Calculated properties

crystal  case  functional  remark  result
underdense amorphous InGaZnO₄ of density 4.75 g/cm³  O atom (of a hydroxyl; neighbours In at 2.18 Å (which has 5 O), In at 2.26 Å (5 O), In at 2.28 Å (5 O); H at 0.999 Å; 1.0 Å from the defect) at interstitial H (charge +1; as a hydroxyl; nearest metals In at 2.5 Å, In at 2.5 Å, Zn at 2.6 Å, In at 2.7 Å and In at 2.7 Å), 1 eV broadening, energies calibrated against the measured ZnO peak  r²SCAN with half a core hole  such values missed their lab check; a learned potential made the glass  E_onset (O K-edge, σ = 0.25 Mb) 533.23 eV; O K-edge XAS centroid (528–548 eV) 540.01 eV; position of the 1st of 2 absorption peaks at the O K edge 534.8 eV; position of the 2nd of 2 oxygen K-edge absorption peaks 539.7 eV
non-crystalline In-Ga oxide of metal composition In:Ga = 1:5  O atom (neighbours Ga at 1.82 Å (which has 4 O), Ga at 1.89 Å (5 O), Ga at 1.97 Å (6 O)), pristine structure from quench run 7, 1 eV line broadening, absolute energy scale set by the measured peak of ZnO  r²SCAN with a full core hole  such values missed their lab check; a learned potential made the glass  E_onset (O K-edge, σ = 0.25 Mb) 532.45 eV; O K-edge XAS centroid (528–548 eV) 539.10 eV; position of the 1st of 4 absorption peaks at the O K edge 534.6 eV; position of the 2nd of 4 oxygen K-edge absorption peaks 536.2 eV; photon energy at the 3rd of 4 O K-edge absorption maxima 540.7 eV; O K-edge XANES peak energy (peak 4 of 4) 544.5 eV